Simulation summary

When a vacancy–O defect pair (V_La–O_i) in LaSi2 [I41/amd] is calculated with PBEsol + defect scattering theory (remark: not checked against measurements; probably only metastable against splitting into two defects), the average residual resistivity per at.% over crystal directions, dilute limit is 22.6 μΩ cm per at.%.